Mn diffusion along the coherent interface of Cu(111) with two sheets of h-BN, matched at 1:1 surface cells, rotated by 0°, BN strained by 0.7% and 0.7%
functional: rev-vdW-DF2
remark: the same calculation in r2SCAN missed its lab check; an idealized interface
relative energy of substitutional Mn, referenced to the most stable Mn state there: 0.00 eV
energy of the Mn–vacancy pair on the Cu lattice sites above the Mn ground-state configuration there: 0.82 eV
energy penalty for Mn as an interstitial or interstitialcy relative to its most stable state there: 1.21 eV